Computed values

low-density amorphous InGaZnO4 (5.53 g/cm³), O atom (bonded to 1 In and 2 Ga; 3.54 Å from the defect) at an O vacancy (charge +2; the missing O was bonded to 1 Ga and 2 Zn; nearest metals Zn at 2.3 Å, Ga at 2.3 Å, Ga at 3.0 Å, Zn at 3.2 Å and Ga at 3.8 Å); r²SCAN (remark: such values missed their lab check; a learned potential made the glass; includes a lasting rearrangement of the glass); quadrupole coupling C_Q of ¹⁷O: 5.05 MHz; field-gradient asymmetry η: 0.14